Calculated properties

Compound; Symmetry; System; Method; Remark; Result
zircon (ZrSiO4); -; N–P complex (N_O–P_Si), charge +1, spin 1/2, about Cs symmetry, nucleus: Zr with 7 O at 2.12 to 2.42 Å and 1 N at 2.33 Å, 2.33 Å from the atom with the most spin; DD-PBE0 on HSE06 geometries; "the isotropic part is numerically unsure by about 3 MHz; the isotropic part lacks core polarization"; isotropic component of the ⁹¹Zr hyperfine tensor 8.24 MHz
diamond cubic Si; Fd-3m; Au–Li complex (Au_Si–Li_i), net spin 1 μB at charge -1 and 0 μB at charge -2; r²SCAN; "one charge would lose its carrier to a band; this method missed its lab check"; "charge-state transition level (-1/-2) referenced to the VBM 0.91 eV; charge-state transition level (-1/-2) under the CBM -0.14 eV"
Si–Si bond scission by aqueous OH⁻ in SiF3-Si(GeH3)3 (SiGe cluster model); -; 3 further explicit waters, etchant at 1 mol/L, an alternative to the lowest path found, associative path; ωB97M-V/C-PCM//B3LYP-D4; this method missed its lab check; Gibbs energy of activation at 25 °C taken as the largest increase from the reactants or any preceding minimum 49.0 kJ/mol
t-phase (P42/nmc) HfO2 containing 12.5 at.% La on a cation basis and compensating V_O on 3.12% of the O sites, with La successively filling adjacent cation planes parallel to (001) of the polar phase; -; stress-free, Hf28La4O62 cell; GGA-PBEsol; "the same calculation in r2SCAN+rVV10 missed its lab check; the tetragonal cell is distorted, and is tetragonal only on average; the cell is held, and may deform if free"; "average low-frequency dielectric constant at constant strain 31.8; smallest principal value of ε_r^S (static) 27.7; middle principal static relative permittivity at fixed strain 30.2; maximum principal value of the clamped static dielectric tensor (constant strain) 37.6"
gaseous AsCl2(NEt2); -; name: dichloro(diethylamino)arsine; G0W0@ωB97X-D3(BJ)//ωB97X-D3(BJ); -; "binding energy of occupied level 1 counted down from the HOMO, degenerate levels counted once 9.2 eV; binding energy of occupied level 2 counted down from the HOMO, degenerate levels counted once 10.2 eV; binding energy of occupied level 3 counted down from the HOMO, degenerate levels counted once 11.1 eV; binding energy of occupied level 4 counted down from the HOMO, degenerate levels counted once 11.6 eV; binding energy of occupied level 5 counted down from the HOMO, degenerate levels counted once 12.3 eV; binding energy of occupied level 6 counted down from the HOMO, degenerate levels counted once 12.9 eV"
triclinic Ge4Se3S; P-1; Sb at the Se position, an ordered alloy, on the 2i site with 3 Ge neighbours at a mean 2.57 Å; r2SCAN+rVV10; -; "unpaired electron count at charge 0 1; unpaired electron count at charge -1 0.0; m_loc(Sb), q = 0, PAW-sphere projection 0.15 μ_B"
Y-doped polar orthorhombic Hf0.5Zr0.5O2 (Pca2₁) with Y on 12.5% of cation sites and charge-compensating vacancies on 3.12% of O sites; -; (001) film at 0% biaxial strain, one quasi-random Hf14Zr14Y4O62 cell, uniform polarization reversal with oxygen crossing the cation planes, through Pbcm; r²SCAN; "the same calculation in r2SCAN+rVV10 missed its lab check; real films switch at far lower fields"; "intrinsic E_c from the steepest slope of the path (forward) 21.4 MV/cm; intrinsic coercive field from the maximum slope of the switching path, backward 30.1 MV/cm"
a 5-atom W cluster on bare rutile TiO2(110); -; unreacted with the surface; GGA-PBEsol; "the same calculation in r2SCAN+rVV10 missed its lab check; depends on the slab's thickness; the flat form isn't level"; heaped or upright minus flat-lying energy difference -1.94 eV
La2Si2O7 (amorphous); -; reaction Si-O + HBr → Si-Br + H-O of one molecule with one Si-O bond, lowest found in a search over such bonds; PBE0-D3(BJ) on r2SCAN+rVV10 geometries; "the same calculation in r2SCAN+rVV10 missed its lab check on reaction energies; a learned potential made the glass; the search is unsure in glasses with a metal"; energy of reaction from the separated gas molecule and glass, negative when energetically favored -0.61 eV
luzonite Ga3AlAs4; P-43m; interstitial Fe, an ordered alloy; r²SCAN; a lower state may be missing; "unpaired electron count at charge +2 4; unpaired electron count at charge +1 3; unpaired electron count at charge 0 2; m_loc(Fe), q = +2, PAW-sphere projection 3.21 μ_B; m_loc(Fe), q = +1, PAW-sphere projection 2.79 μ_B; m_loc(Fe), q = 0, PAW-sphere projection 2.22 μ_B"
the reaction SiH3SiH2* → SiH3* + SiH2* on Ni/Si-terminated NiSi(010) (axes b < a < c); -; -; harmonic transition-state theory on optB88-vdW//rev-vdW-DF2; "the same calculation in rev-vdW-DF2 missed its lab check on barriers; a pose with a barely broken bond is lower; further bonds break past the saddle"; log10 of the reverse rate coefficient in s⁻¹ per surface site at 300 °C, for unit coverages of the reacting species 5.8
clean germanium (001) surface with a 2×1 reconstruction; -; "reaction SnCl2(g) → SnCl2* (addition to dangling bonds; the Sn atom bridges the two sites) at neighbouring atoms of two dimers in one row (bare Ge and bare Ge), 2.56 nm² cell"; HSE06-D3(BJ)//r2SCAN+rVV10; "r2SCAN+rVV10 missed its lab check on barriers; a barrierless path may exist; a lower path may exist; other bonds change too; the saddle may be that of another motion"; reverse activation energy 0.51 eV
free-standing (101) slab of tetragonal (P42/nmc) ZrO2 with 6 cation layers; -; indexed on a 3.6 × 3.6 × 5.2 Å cell, bare, doped with 1 La for Zr and 1 F for O per 45 Å² cell, dopants in the outermost cation layer; r2SCAN+rVV10; this method missed its lab check; E_seg vs. slab center (negative favors segregation) -2.027 eV per La
Cl diffusion along the coincidence interface of Cu(111) with Al-terminated wurtzite AlN(0001); -; matched at 13:9 surface cells, rotated by 13.9°, AlN strained by -2.2% and -2.2%; GGA-PBEsol; "the same calculation in r2SCAN missed its lab check; an idealized interface; may depend on the cell's width"; "migration barrier of the Cl_Cu–V_Cu complex in the [-101] direction 1.34 eV; migration barrier of the Cl_Cu–V_Cu complex in the [1-21] direction 1.34 eV"
a-InGaZnO (In:Ga:Zn = 2:1:3); -; "Zn atom (bonded to 4 O; 2.87 Å from the defect) at interstitial H (charge -1; as H on metal; nearest metals Zn at 1.5 Å, Zn at 1.8 Å, Zn at 1.9 Å, Zn at 2.9 Å and Zn at 3.4 Å)"; r²SCAN; "not checked against measurements; a learned potential made the glass; usually not the lowest form at this charge; includes a lasting rearrangement of the glass; without the cell's charged background, about 0.2 eV higher per unit of positive charge; with the core hole its sign may differ"; "Zn 1s binding energy shift without final-state effects, relative to the Zn average in the defect-free film -0.31 eV; Zn 1s binding energy shift in the initial-state approximation, relative to the same atom without the defect -0.24 eV"
SiO2(101) (α-cristobalite, 4.9 single silanols/nm²); -; band of the O-H stretch of hydrogen-bonded OH bonded to Si (one mode per cell) at the reacting site after the step O-H* + HfCp(NMe2)3 → O-Hf(NMe2)3* + CpH, 1.6 nm² cell; GGA-PBEsol; "not checked against measurements; the product may have lower forms"; IR intensity per cell with the field normal to the surface 940 km/mol
pristine Ru(0001); -; "band of the antisymmetric N-C stretch of CH3 bonded to N (mixed with the rock of CH3 bonded to N; the lower in wavenumber of 2 such; one mode per cell) at the reacting site after the step Hf(NMe2)4 → Hf(NMe2)3* + NMe2*, 1.0 nm² cell"; r2SCAN+rVV10; "such values missed their lab check in r2SCAN+rVV10; the product may have lower forms"; "harmonic wavenumber 1038 1/cm; ν̃_harm with H replaced by ²H 813 1/cm"
dissociation of adsorbed Al(CH3)2Cl into adsorbed Al(CH3)2 and Cl on N(CH3)2-precovered Al/Sc-terminated Al3Sc(111) (4.3 N(CH3)2/nm²); -; 1.16 nm² cell; r2SCAN+rVV10//rev-vdW-DF2; "the same calculation in rev-vdW-DF2 missed its lab check on clean surfaces' barriers; the surface itself rearranges; the layer rearranges into a higher form than its reference, and a lower one may exist; an adsorbed state may be short-lived; the barrier may be far too high, as the path may not begin at the reactant's lowest pose; a lower path, on which other bonds change too, may exist"; forward activation barrier from the adsorbed reactant 1.41 eV
amorphous In-Zn oxide (In:Zn = 5:1); -; "In atom (with a share of the trapped electrons; neighbours O at 2.17, 2.25, 2.30, 2.32 and 2.45 Å; nearest metal Zn at 2.79 Å; 3.53 Å from the defect) at interstitial H (charge -1; as a hydroxyl; nearest metals Zn at 2.4 Å, In at 2.6 Å, In at 2.6 Å, In at 2.7 Å and In at 2.9 Å)"; r²SCAN; "a learned potential made the glass; metals trap two of the electrons, and in HSE06 such forms are almost never as stable as charge +1; includes a lasting rearrangement of the glass"; Δn_s in the atomic sphere relative to the same atom without the defect 0.11
Y-W co-doped m-HfO2 (P21/c), 12.5 cat% Y and 6.25 cat% W; -; stress-free, one quasi-random Hf26Y4W2O64 cell; r2SCAN+rVV10; -; "average Born effective charge of Y 3.97 e; average Born effective charge of Hf 5.17 e; average Born effective charge of W 6.65 e; average Born effective charge of O -2.56 e"
cubic PtAl2; Fm-3m; vacancy-mediated Zr diffusion, on Al's site, paired with a vacancy of Al; r²SCAN; "not checked against measurements; activation energies built on it missed their lab check"; "E_m (3D) 1.04 eV; peak energy of the highest impurity–vacancy exchange step, measured from the most strongly bound impurity–vacancy pair 0.65 eV"
clean (001)-oriented monoclinic HfO2 surface; -; "surface Hf atom (bonded to 4 O, and to O of the adsorbate; 0.9 Å below the adsorbate-free surface's top heavy atom) beside intact adsorbed H2O2, coverage 0.95 per nm²"; r2SCAN ΔSCF on r2SCAN+rVV10 geometries; "its lab check passed, but had no case like this; the surface is metastable, as it has a lower form; at best metastable, as a reacted form is lower; a bond of the surface opens; less sure for a transition metal in a compound"; "Hf 4f7/2 binding energy shift relative to the substrate peak 0.23 eV; initial-state contribution to the Hf 4f7/2 core-level shift relative to the substrate peak -0.05 eV; screening component of the substrate-referenced hafnium 4f7/2 binding-energy shift 0.28 eV"
gas-phase dissociative electron attachment e⁻ + Co(MeCp)(C4H6) → Co(C4H6)⁻ + MeCp; -; ligand: butadiene; PBE0-D3(BJ)//ωB97X-D3(BJ); "not checked against measurements; the double hybrid and the other functionals disagree; a ground state's spin is unsure"; thermochemical threshold E_th(0 K) 3.17 eV
hexagonal VN; P-6m2; Ga at the N position; r²SCAN; -; "net Bader charge of gallium -0.41 e; Ga site moment, m(Ga) 0 μ_B; defect relaxation volume 12.8 Å3; closest Ga-V contact 2.22 Å; closest Ga-N contact 2.66 Å"